First-principles data

Q: What does GGA-PBE give for Ti2MnFe in P4/mmm (+2.25% biaxial strain in the (001) plane)?
A: The V/N is 13.5 Å3/atom.